{"formula": "hcp cadmium metal", "sg": "No. 194", "case": "-2% (0001) biaxial strain", "xc": "AM05", "remark": "without LO-TO splitting", "maximum zone-center phonon frequency (no LO-TO splitting) [cm-1]": 119}
{"formula": "K2 Nb1 O6 Ta1", "sg": "No. 225", "case": "at 7.5 gigapascals", "xc": "LDA", "lowest Γ-point phonon frequency excluding acoustic modes (imaginary reported as negative) [cm-1]": 83.81, "average electronic part of the relative permittivity": 5.869, "n_∞ (orientational average)": 2.423, "Δn (n_e − n_o)": 0.000, "expt.": "KTa0.5Nb0.5O3 (alloy): refractive index = 2.275 (film, at 488 nm)"}
{"formula": "Ca1 Cu2 Se4 Sr1", "sg": "No. 123", "case": "-2.25% (100) biaxial strain", "xc": "LDA", "D(E) averaged from about 0.2 eV below to about 0.2 eV above E_F [states/eV per atom]": 0.336}
{"formula": "N3 Sc2 Y1", "sg": "No. 12", "xc": "SevenNet-0 (machine-learned potential)", "bulk modulus B_0 [GPa]": 193}